Calculated properties

triclinic GePb2SiC3Sn in P1 | DFT-PBEsol | average distance from Pb to its 3 nearest neighbors: 2.357 Å
monoclinic PbGeSe2 in P2_1/m | rVV10 | average distance from Pb to its 3 nearest neighbors: 3.040 Å